First-principles data

| formula | case | method | remark | peak cross-section of the O K-edge absorption (1st of 4 peaks) [Mb] | peak cross-section of the O K-edge absorption (2nd of 4 peaks) [Mb] | peak cross-section of the O K-edge absorption (3rd of 4 peaks) [Mb] | peak cross-section of the O K-edge absorption (4th of 4 peaks) [Mb] |
|---|---|---|---|---|---|---|---|
| amorphous InGaZnO4 (cooled at 270 K/ps) | O atom (neighbours Zn at 1.85 Å (which has 4 O), Zn at 1.92 Å (4 O), In at 2.08 Å (6 O)), defect-free, quenched sample 2, 1 eV broadening, energy scale calibrated to ZnO's measured peak | r²SCAN with a full core hole | not checked against measurements; a learned potential made the glass | 0.92 | 0.75 | 0.48 | 0.51 |